First-principles data

Task: estimate the r2SCAN with semicore states result for an In atom (bonded to 5 O at 2.03 to 2.32 Å) in amorphous In-Ga oxide (In:Ga = 1:2) (defect-free, quenched sample 7) (remark: such values missed their lab check, which had only other elements; a learned potential made the glass).
Answer: ¹¹⁵In nuclear quadrupole coupling constant (C_Q) -274 MHz

Q: What does LAK on r2SCAN geometries give for an In atom (bonded to 4 O at 1.98 to 2.05 Å) in amorphous In-Ga-O with In:Ga = 2:1 (defect-free, melt-quenched sample 6) (remark: such values missed their lab check, which had only other elements; a learned potential made the glass; the sign means little, as η is near 1)?
A: The ¹¹⁵In nuclear quadrupole coupling constant (C_Q) is 202 MHz.

Q: What does LAK on r2SCAN geometries give for an In atom (bonded to 5 O; 3.80 Å from the defect) at an O vacancy holding two H (charge 0; as two H on metals; the missing O was bonded to 2 Ga and 1 Zn; nearest metals Ga at 1.6 Å, Ga at 2.1 Å, Zn at 2.1 Å, Ga at 3.2 Å and In at 3.5 Å) in amorphous InGaZnO_x (In/Ga/Zn molar ratio 10/1/1) (remark: such values missed their lab check, which had only other elements; a learned potential made the glass; includes a lasting rearrangement of the glass)?
A: The ¹¹⁵In nuclear quadrupole coupling constant (C_Q) is 272 MHz.

Task: estimate the HSE06 on r2SCAN geometries result for an In atom (bonded to 5 O; 3.75 Å from the defect) at an O vacancy with one H 3.8 Å away (charge -1; as H on metal; the missing O was bonded to 3 In; the metals nearest to the vacant site are In at 1.8 Å, In at 1.9 Å, In at 2.2 Å, In at 3.5 Å and In at 3.5 Å) in amorphous-phase In₂O₃ (remark: such values missed their lab check, which had only other elements; a learned potential made the glass; it may ionize in a larger cell; metals trap two of the electrons, and in HSE06 such forms are almost never as stable as charge +1).
Answer: ¹¹⁵In nuclear quadrupole coupling constant (C_Q) -399 MHz

Q: What does LAK on r2SCAN geometries give for an In atom (bonded to 5 O at 2.07 to 2.15 Å) (the lower in coupling of 2 such) in amorphous In-Zn oxide (In:Zn = 5:1) (defect-free, quenched sample 4) (remark: such values missed their lab check, which had only other elements; a learned potential made the glass)?
A: The ¹¹⁵In nuclear quadrupole coupling constant (C_Q) is -101 MHz.

Q: What does HSE06 on r2SCAN geometries give for an In atom (bonded to 4 O; to 5 O without the defect; 2.54 Å from the defect) at an O vacancy (charge +2; the missing O was bonded to 2 In and 2 Zn; nearest metals Zn at 2.2 Å, In at 2.5 Å, In at 2.6 Å, Zn at 2.7 Å and Zn at 3.1 Å) in amorphous In-Zn oxide (In:Zn = 1:2) (remark: such values missed their lab check, which had only other elements; a learned potential made the glass)?
A: The ¹¹⁵In nuclear quadrupole coupling constant (C_Q) is 265 MHz.

Q: What does r2SCAN give for an In atom (bonded to 5 O; 2.74 Å from the defect) at interstitial H (charge +1; as a hydroxyl; nearest metals Zn at 2.4 Å, In at 2.6 Å, In at 2.7 Å, In at 2.8 Å and In at 3.4 Å) in amorphous In-Ga-Zn oxide (In:Ga:Zn = 3:1:1) (remark: such values missed their lab check, which had only other elements; a learned potential made the glass)?
A: The ¹¹⁵In nuclear quadrupole coupling constant (C_Q) is 190 MHz and the quadrupolar asymmetry is 0.17.

Task: estimate the LAK on r2SCAN geometries result for an In atom (with a share of the trapped electrons; neighbours O at 2.18, 2.48 and 2.50 Å; nearest metal Zn at 3.24 Å; 2.26 Å from the defect) at an O vacancy holding two H (charge 0; as one H on metal and a hydroxyl; the missing O was bonded to 3 In; nearest metals In at 2.0 Å, In at 2.2 Å, In at 2.3 Å, Zn at 3.0 Å and In at 3.2 Å) in amorphous-phase InGaZnO₄ (remark: such values missed their lab check, which had only other elements; a learned potential made the glass; includes a lasting rearrangement of the glass).
Answer: ¹¹⁵In nuclear quadrupole coupling constant (C_Q) -334 MHz and quadrupolar asymmetry 0.21

Q: What does r2SCAN give for an In atom (bonded to 5 O; 2.90 Å from the defect) at interstitial H (charge -1; as a hydroxyl; nearest metals In at 2.6 Å, Zn at 2.6 Å, In at 2.6 Å, In at 2.9 Å and Zn at 2.9 Å) in amorphous In-Zn-O with In:Zn = 1:1 (remark: such values missed their lab check, which had only other elements; a learned potential made the glass; metals trap two of the electrons, and in HSE06 such forms are almost never as stable as charge +1; includes a lasting rearrangement of the glass)?
A: The ¹¹⁵In nuclear quadrupole coupling constant (C_Q) is 369 MHz and the quadrupolar asymmetry is 0.16.

Task: estimate the r2SCAN result for an In atom (bonded to 5 O; 2.18 Å from the defect) at an O vacancy (charge +2; the missing O was bonded to 2 In and 2 Zn; nearest metals In at 2.2 Å, Zn at 2.5 Å, Zn at 2.5 Å, Zn at 2.9 Å and Zn at 3.2 Å) in amorphous InGaZnO_x (In/Ga/Zn molar ratio 5/1/6) (remark: such values missed their lab check, which had only other elements; a learned potential made the glass; includes a lasting rearrangement of the glass).
Answer: ¹¹⁵In nuclear quadrupole coupling constant (C_Q) 229 MHz and quadrupolar asymmetry 0.49

Task: estimate the HSE06 on r2SCAN geometries result for an In atom (neighbours O at 2.08, 2.14, 2.20, 2.28 and 2.30 Å; H at 1.91 Å; nearest metal Zn at 2.99 Å; 1.91 Å from the defect) at interstitial H (charge -1; as H on metal; nearest metals In at 1.9 Å, In at 2.0 Å, Zn at 2.9 Å, In at 3.1 Å and In at 3.1 Å) in amorphous In-Zn oxide (In:Zn = 2:1) (remark: such values missed their lab check, which had only other elements; a learned potential made the glass; usually not the lowest form at this charge).
Answer: ¹¹⁵In nuclear quadrupole coupling constant (C_Q) 230 MHz and quadrupolar asymmetry 0.62

Task: estimate the HSE06 on r2SCAN geometries result for an In atom (bonded to 5 O; 2.95 Å from the defect) at an O vacancy holding two H (charge +2; as one H on metal and a hydroxyl; the missing O was bonded to 2 In and 1 Ga; nearest metals Ga at 1.8 Å, In at 2.3 Å, In at 2.9 Å, In at 3.7 Å and Ga at 3.7 Å) in amorphous In-Ga oxide (In:Ga = 1:1) (remark: such values missed their lab check, which had only other elements; a learned potential made the glass).
Answer: ¹¹⁵In nuclear quadrupole coupling constant (C_Q) 403 MHz

Q: What does r2SCAN give for an In atom (bonded to 5 O; 2.97 Å from the defect) at an O vacancy holding one H (charge +1; as H on metal; the missing O was bonded to 1 In, 1 Ga and 1 Zn; nearest metals Ga at 1.9 Å, Zn at 2.2 Å, Zn at 2.7 Å, In at 3.0 Å and Ga at 3.7 Å) in amorphous InGaZnO_x (In/Ga/Zn molar ratio 2/1/2) (remark: such values missed their lab check, which had only other elements; a learned potential made the glass)?
A: The ¹¹⁵In nuclear quadrupole coupling constant (C_Q) is 194 MHz and the quadrupolar asymmetry is 0.19.

Q: What does LAK on r2SCAN geometries give for an In atom (bonded to 5 O at 2.05 to 2.23 Å) in amorphous InGaZnO_x (In/Ga/Zn molar ratio 4/1/1) (defect-free, melt-quenched sample 7) (remark: such values missed their lab check, which had only other elements; a learned potential made the glass)?
A: The ¹¹⁵In nuclear quadrupole coupling constant (C_Q) is 294 MHz.

Task: estimate the LAK on r2SCAN geometries result for an In atom (bonded to 6 O; 3.81 Å from the defect) at an O vacancy holding two H (charge 0; as two H on metals; the missing O was bonded to 1 In, 2 Ga and 1 Zn; nearest metals Ga at 1.7 Å, Zn at 1.8 Å, In at 2.2 Å, Ga at 3.1 Å and In at 3.7 Å) in amorphous InGaZnO_x (In/Ga/Zn molar ratio 2/1/1) (remark: such values missed their lab check, which had only other elements; a learned potential made the glass).
Answer: ¹¹⁵In nuclear quadrupole coupling constant (C_Q) -150 MHz

Q: What does LAK on r2SCAN geometries give for an In atom (with a share of the trapped electrons; neighbours O at 2.18, 2.22, 2.37 and 2.41 Å; nearest metal Zn at 2.70 Å; 1.45 Å from the defect) at an O vacancy with one H 3.0 Å away (charge -1; as H on metal; the missing O was bonded to 1 In and 2 Zn; the metals nearest to the vacant site are In at 1.5 Å, Zn at 1.7 Å, Zn at 2.6 Å, Ga at 3.1 Å and Zn at 3.1 Å) in amorphous In-Ga-Zn oxide (In:Ga:Zn = 1:1:4) (remark: such values missed their lab check, which had only other elements; a learned potential made the glass; metals trap two of the electrons, and in HSE06 such forms are almost never as stable as charge +1)?
A: The ¹¹⁵In nuclear quadrupole coupling constant (C_Q) is -233 MHz and the quadrupolar asymmetry is 0.41.

Task: estimate the r2SCAN result for an In atom (neighbours O at 2.14, 2.15, 2.19 and 2.25 Å; H at 1.76 Å; nearest metal Ga at 3.22 Å; 1.76 Å from the defect) at an O vacancy holding one H (charge -1; as H on metal; the missing O was bonded to 1 In, 1 Ga and 1 Zn; nearest metals Zn at 1.7 Å, Ga at 1.9 Å, In at 2.6 Å, Ga at 3.0 Å and Ga at 3.4 Å) in amorphous InGaZnO_x (In/Ga/Zn molar ratio 1/2/1) (remark: such values missed their lab check, which had only other elements; a learned potential made the glass; it may ionize in a larger cell; metals trap two of the electrons, and in HSE06 such forms are almost never as stable as charge +1).
Answer: ¹¹⁵In nuclear quadrupole coupling constant (C_Q) -328 MHz and quadrupolar asymmetry 0.49

Task: estimate the LAK on r2SCAN geometries result for an In atom (bonded to 6 O at 2.10 to 2.22 Å) in amorphous InGaZnO_x (In/Ga/Zn molar ratio 3/2/1) (defect-free, melt-quenched sample 7) (remark: such values missed their lab check, which had only other elements; a learned potential made the glass; the sign means little, as η is near 1).
Answer: ¹¹⁵In nuclear quadrupole coupling constant (C_Q) -127 MHz

Task: estimate the HSE06 on r2SCAN geometries result for an In atom (bonded to 5 O; 3.18 Å from the defect) at interstitial H (charge -1; as a hydroxyl; nearest metals Zn at 2.5 Å, Zn at 2.6 Å, In at 2.7 Å, In at 2.8 Å and In at 3.1 Å) in amorphous In-Ga-Zn oxide (In:Ga:Zn = 1:3:6) (remark: such values missed their lab check, which had only other elements; a learned potential made the glass; metals trap two of the electrons, and in HSE06 such forms are almost never as stable as charge +1).
Answer: ¹¹⁵In nuclear quadrupole coupling constant (C_Q) 183 MHz

Task: estimate the r2SCAN result for an In atom (with a share of the trapped electrons; neighbours O at 2.06, 2.09, 2.14 and 2.24 Å; nearest metal Zn at 3.13 Å; 2.09 Å from the defect) at an O vacancy (charge 0; the missing O was bonded to 3 In and 1 Zn; nearest metals Zn at 1.9 Å, In at 1.9 Å, In at 2.1 Å, In at 2.3 Å and Ga at 3.3 Å) in amorphous InGaZnO_x (In/Ga/Zn molar ratio 2/1/3) (remark: such values missed their lab check, which had only other elements; a learned potential made the glass; the sign means little, as η is near 1).
Answer: ¹¹⁵In nuclear quadrupole coupling constant (C_Q) 159 MHz and quadrupolar asymmetry 0.90

Task: estimate the HSE06 on r2SCAN geometries result for an In atom (bonded to 5 O; to 6 O without the defect; 2.18 Å from the defect) at an O vacancy (charge +2; the missing O was bonded to 1 In and 2 Ga; nearest metals Ga at 1.9 Å, In at 2.2 Å, Ga at 2.3 Å, Ga at 3.2 Å and Ga at 3.3 Å) in amorphous In-Ga oxide (In:Ga = 1:5) (remark: such values missed their lab check, which had only other elements; a learned potential made the glass).
Answer: ¹¹⁵In nuclear quadrupole coupling constant (C_Q) -146 MHz

Task: estimate the r2SCAN result for an In atom (bonded to 6 O; 3.66 Å from the defect) at interstitial H (charge -1; as H on metal; nearest metals In at 1.8 Å, In at 2.0 Å, Ga at 2.9 Å, In at 3.1 Å and In at 3.3 Å) in amorphous In-Ga oxide (In:Ga = 3:1) (remark: such values missed their lab check, which had only other elements; a learned potential made the glass; usually not the lowest form at this charge).
Answer: ¹¹⁵In nuclear quadrupole coupling constant (C_Q) 237 MHz and quadrupolar asymmetry 0.36

Task: estimate the LAK on r2SCAN geometries result for an In atom (bonded to 5 O; 2.91 Å from the defect) at interstitial H (charge -1; as a hydroxyl; nearest metals Ga at 2.3 Å, Zn at 2.5 Å, Zn at 2.8 Å, Ga at 2.9 Å and In at 2.9 Å) in amorphous In-Ga-Zn oxide (In:Ga:Zn = 2:3:1) (remark: such values missed their lab check, which had only other elements; a learned potential made the glass; it may ionize in a larger cell; metals trap two of the electrons, and in HSE06 such forms are almost never as stable as charge +1).
Answer: ¹¹⁵In nuclear quadrupole coupling constant (C_Q) 128 MHz